DFT results

* BaSn2O3 (Pnna): r²SCAN E_form -2.0 eV per atom
* LaCu2ZnAl (#119): r²SCAN g(E_F) 0.82 per eV per atom
* LaPtAuSi2 (P4/nmm): r²SCAN La 5d PDOS per atom integrated over occupied states 2.3, occupied La 5d band centre relative to E_F -2.88 eV, La 4f PDOS per atom integrated over occupied states 0.2, occupied La 4f band centre relative to E_F -2.16 eV, Pt 5d PDOS per atom integrated over occupied states 8.9, occupied Pt 5d band centre relative to E_F -4.53 eV
* Sr2CaRhO6 (#225): r²SCAN CBM effective mass 0.76 m_0
* BaSm2O4 (#62): r²SCAN second-order elastic constant C44 57.0 GPa, second-order elastic constant C55 52.5 GPa, second-order elastic constant C66 50.2 GPa
* K3TaTeSe3 (R3m): r2SCAN+rVV10 band gap pressure coefficient -22.0 meV/GPa, calculated band gap volume deformation potential 0.40 eV, calculated V(∂E_g^dir/∂V) 0.45 eV, hydrostatic bulk modulus 18.3 GPa
* Zr3In3Al2 (#189): r²SCAN nearest-neighbour bond length d(Zr–Al) 2.86 Å, nearest-neighbour bond length d(In–Al) 2.95 Å
* YCu2GaAl (#44): r²SCAN E_form -0.4 eV per atom
* Rb3OCl (#62): r2SCAN+rVV10 electric field gradient V_zz at O 1.61 ×10²¹ V/m², η_Q(O) 0.15, O quadrupolar coupling constant C_Q (absolute value) 0.994 MHz, highest O NQR frequency 0.297 MHz, electric field gradient V_zz at Cl -0.62 ×10²¹ V/m², η_Q(Cl) 0.93
* Cs3KCu2P2 (#6): r2SCAN+rVV10 shifted to the HSE06 gap long-wavelength refractive index 2.51, ε_inf 6.30, optical constant n at 589 nm 2.98, long-wavelength birefringence 0.270, Δn(589 nm) 0.787, absorption threshold for vertical transitions at α = 1 μm⁻¹ 1.69 eV
* CrRh2 (I4/mmm): r²SCAN g(E_F) 0.99 per eV per atom
* ZrNiRuZn (Pmmm): r²SCAN real part of the dielectric function at 633 nm 9.0, imaginary relative permittivity (2nk) at 633 nm 37
* CuMnS2 (Pmma): r²SCAN net magnetization 0.67 T, spin polarisation at the Fermi level 93 %
* Ba3(VO)2(PO4)4 (P-1): r²SCAN B/G 1.71, P-wave velocity V_P 5.09 km/s, transverse elastic wave velocity v_t 2.92 km/s, average sound speed v_avg 3.24 km/s, Debye temperature 399 K, theoretical minimum κ_L 1.0 W/m·K
* Ca3Pt (#62): r²SCAN E_form -0.6 eV per atom
* Ta(PO4)2 (#62): r²SCAN average partial charge on tantalum by Bader partitioning 3.17 e, average partial charge on phosphorus by Bader partitioning 3.90 e, average partial charge on oxygen by Bader partitioning -1.37 e
* KH4F5 (#88): r²SCAN electric field gradient V_zz at K -0.26 ×10²¹ V/m², η_Q(K) 0.00, K quadrupolar coupling constant C_Q (absolute value) 0.378 MHz, highest K NQR frequency 0.189 MHz, electric field gradient V_zz at H 2.86 ×10²¹ V/m², η_Q(H) 0.01
* Sr2CuO2IBr (I4mm): HSE calculated bandgap energy 2.5 eV
* BaPaNbO6 (#163): r2SCAN shifted to the HSE06 gap absorption threshold for vertical transitions at α = 1 μm⁻¹ 5.05 eV, calculated absorption onset relative to the band gap 0.11 eV, absorption threshold for vertical transitions at α = 10 μm⁻¹ 5.38 eV, optical absorption coefficient for vertical transitions at a wavelength of 589 nm 0.00 per μm, theoretical maximum power conversion efficiency of a 0.5 μm thick solar cell from direct absorption 0.0 %
* K4PdAs2S8 (#2): r2SCAN+rVV10 band gap pressure coefficient -21.8 meV/GPa, calculated band gap volume deformation potential 0.40 eV, calculated V(∂E_g^dir/∂V) 0.40 eV, hydrostatic bulk modulus 18.5 GPa
* ZnScAlO4 (#74): r2SCAN shifted to the HSE06 gap absorption threshold for vertical transitions at α = 1 μm⁻¹ 5.25 eV, calculated absorption onset relative to the band gap 0.05 eV, absorption threshold for vertical transitions at α = 10 μm⁻¹ 6.22 eV, optical absorption coefficient for vertical transitions at a wavelength of 589 nm 0.00 per μm, theoretical maximum power conversion efficiency of a 0.5 μm thick solar cell from direct absorption 0.0 %
* half-Heusler MnRhSb: r²SCAN normalized volume derivative of the magnetic moment, (V/M)(dM/dV) 0.47, hydrostatic bulk modulus 121 GPa
* Ta2V3Pt (#194): r²SCAN (remark: metallic, and in good metals electrons carry most of the heat) B/G 2.27, P-wave velocity V_P 5.35 km/s, transverse elastic wave velocity v_t 2.82 km/s, average sound speed v_avg 3.15 km/s, Debye temperature 379 K, theoretical minimum κ_L 1.0 W/m·K
* Sc2Zn5In (#63): r²SCAN Sc 3d PDOS per atom integrated over occupied states 2.1, occupied Sc 3d band centre relative to E_F -1.48 eV, Zn 3d PDOS per atom integrated over occupied states 10, occupied Zn 3d band centre relative to E_F -7.46 eV, In 5s PDOS per atom integrated over occupied states 1.4, occupied In 5s band centre relative to E_F -6.03 eV